Within v2-sregTM, a (001)-oriented surface of NpB12 (neptunium dodecaboride) in Fm-3m (d_slab = 3.7 Å) is found to have an electronic DOS in a window of about ±0.2 eV centered on the Fermi energy of 0.499 states/eV per atom, an electron spin polarization in an energy window around EF of 19.04 % and a largest local magnetic moment (spin contribution) of 3.420 Bohr magnetons.
Within HISS, Fe2Co3Ni4 in C2/m is found to have an electronic DOS in a window of about ±0.2 eV centered on the Fermi energy of 0.249 states/eV per atom, an electron spin polarization in an energy window around EF of -26.06 % and a largest local magnetic moment (spin contribution) of 3.375 Bohr magnetons.
Within v2-sregTM, a (100)-oriented surface of GaAu2CaGe in P4/nmm (d_slab = 8.6 Å) (remark: doubtful) is found to have an electronic DOS in a window of about ±0.2 eV centered on the Fermi energy of 0.486 states/eV per atom.
Within GGA-PBEsol, a (110) film of CuWTa2 (about 9 Å thick, with rhodium in place of the outermost copper) is found to have an electronic DOS in a window of about ±0.2 eV centered on the Fermi energy of 0.798 states/eV per atom.